We ran rev-vdW-DF2 with HSE06 band edges on a phosphorus interstitial defect (P_i) in h-boron nitride (P63/mmc) (chemical potentials referenced to the elemental phases) (remark: a lower state may be missing; not checked against measurements) and found that its formation energy for EF in the middle of the band gap is 5.25 eV and its energetically most favorable charge state, Fermi level halfway between VBM and CBM is 0.00 e.